DFT results

crystal, space group, case, functional, computed band-gap energy [eV]
MoLaN3, "P2_1/m, no. 11", "(001) plane strained biaxially by +2%, remaining dimensions unchanged", DFT (PBEsol), 1.22
Y6As2SbBi3, "C2/m, no. 12", at 1 GPa, vdW-DF2, 0.00
BaB2F8, "P-3m1, no. 164", -, HSE06 hybrid DFT, 10.01
L12 InAg3, -, -, HSE03, 0.00
Al2PtCa, "Cmcm, no. 63", -, r2SCAN meta-GGA, 0.00
CoZr2Si2, "Immm, no. 71", -, PBEsol+DMFT, 0.00
N2O, "Pnma, no. 62", at 4 GPa, HSE06+D3, 7.34
Cd5MgS6, "C222, no. 21", -, GLLB-SC, 2.83
MgAu4In2, I4/mmm, -, N12, 0.00
Ni8W, "I4/mmm, no. 139", "uniaxial strain ∥ [100]: +2.4%, transverse dimensions constant", HSE06 hybrid DFT, 0.00
HgZn4S3Se2, Imm2, -, HSE06 hybrid DFT, 2.03
FePt3Ni2, P-1, P-1 order, HSE06 hybrid DFT, 0.00